First-principles data

compound, case, theory, change in zero-point energy from the adsorbed state to the transition state [eV], ZPE correction to the transition-state energy (vs. separated reactants) [eV], "change in zero-point energy on adsorption, before reaction [eV]", zero-point contribution to the reaction energy with reactants and products both at infinite separation [eV]
H-terminated Si(111) with one H per top-layer Si atom, "etch step (*Si)GeI3 + H(g) → *Si• + GeHI3(g) (H• breaking the last Ge-Si back bond, from the Ge side), 1.15 nm^2 surface supercell", r²SCAN+rVV10, 0.02, 0.04, 0.02, 0.19